First-principles data

- Ta3NbC4 (space group Cmmm), neutral Ta vacancy (site 1 of 2), 32-atom cell: PBEsol DOS near EF (about ±0.4 eV) 0.316 states/eV per atom
- Si3C (space group Imm2), neutral Si vacancy (site 2 of 3), 40-atom cell: r2SCAN DOS near EF (about ±0.4 eV) 0.127 states/eV per atom
- W2Mo2SeTe7 (space group Pm): r²SCAN+rVV10 DOS near EF (about ±0.4 eV) 0.276 states/eV per atom
- Ta2VC3 (space group P-3m1), neutral carbon-site vacancy (next to 3 Ta and 3 V), 24-atom cell: PBE DOS near EF (about ±0.4 eV) 0.419 states/eV per atom
- Si8C7Ge (space group Pm), neutral C vacancy (site 1 of 7), 32-atom cell: optB88-vdW DOS near EF (about ±0.4 eV) 0.096 states/eV per atom
- C15 ZrZn2 (space group Fd-3m), Ta substituting for Zr, 1 in 8: PBE (remark: doubtful) DOS near EF (about ±0.4 eV) 0.907 states/eV per atom
- SiC (silicon carbide) (space group Pm), oxygen on the carbon site (site 2 of 6), 1 in 12: PBE DOS near EF (about ±0.4 eV) 0.096 states/eV per atom
- SrZrAs2 (space group R-3m), neutral Sr vacancy, 28-atom cell: LDA DOS near EF (about ±0.4 eV) 0.282 states/eV per atom
- IrCu6Al (space group R-3m), cadmium on the aluminum site, 1 in 4: LDA DOS near EF (about ±0.4 eV) 0.482 states/eV per atom
- CoFe (space group P3m1): r2SCAN DOS near EF (about ±0.4 eV) 0.736 states/eV per atom, spin polarisation near the Fermi level -65.29 %, highest spin magnetic moment among all atomic sites 2.714 μB; vs measured: Fe0.5Co0.5 (B2, Pm-3m): ordered moment 3 μB (for Fe, ordered alloy, approximate value, polarised neutron diffraction)
- NbVB4 (space group Immm): WC DOS near EF (about ±0.4 eV) 0.378 states/eV per atom
- Mg4InSb (space group R-3m), neutral nitrogen interstitial defect, 24-atom cell: PBE DOS near EF (about ±0.4 eV) 0.230 states/eV per atom
- Si4GeC3 (space group P-43m), Al substituting for Si, 25% Al: SCAN (remark: doubtful: the average over energy may be far from the value at the Fermi level itself, and can even change the other way) DOS near EF (about ±0.4 eV) 0.207 states/eV per atom
- Ni4AlAs3 (space group P-6m2): PBEsol DOS near EF (about ±0.4 eV) 0.525 states/eV per atom
- TaWSSe3 (space group P3m1), Bi substituting for S, 1 in 4: vdW-DF2 DOS near EF (about ±0.4 eV) 0.402 states/eV per atom
- CrSi (space group P213), neutral Cr vacancy, 32-atom cell: revTPSS DOS near EF (about ±0.4 eV) 0.895 states/eV per atom
- Zr6CN5 (space group P2/m), phosphorus on the nitrogen site (site 3 of 3), 1 in 10: PBEsol DOS near EF (about ±0.4 eV) 0.310 states/eV per atom
- HfZrTiN3 (space group Imm2), carbon on the nitrogen site (site 1 of 3), 16.7% C: r2SCAN DOS near EF (about ±0.4 eV) 0.320 states/eV per atom
- WHfS2Te2 (space group P-6m2), arsenic on the tellurium site, 1 in 8: PBE+D3(BJ) DOS near EF (about ±0.4 eV) 0.492 states/eV per atom
- Y2AlIn5 (space group I4/mmm): PBEsol DOS near EF (about ±0.4 eV) 0.425 states/eV per atom
- Nb6AlIn (space group Pm-3): WC DOS near EF (about ±0.4 eV) 1.273 states/eV per atom
- SnGe2 (space group P3m1): PBE DOS near EF (about ±0.4 eV) 0.099 states/eV per atom
- Mg2YLu3 (space group C2): PBEsol DOS near EF (about ±0.4 eV) 1.260 states/eV per atom, ΔE_mix vs. R32 MgY2 and R32 MgLu2 4.911 meV atom⁻¹
- Au2Bi (space group Fd-3m), neutral Au vacancy, 24-atom cell: r2SCAN (remark: doubtful) DOS near EF (about ±0.4 eV) 0.272 states/eV per atom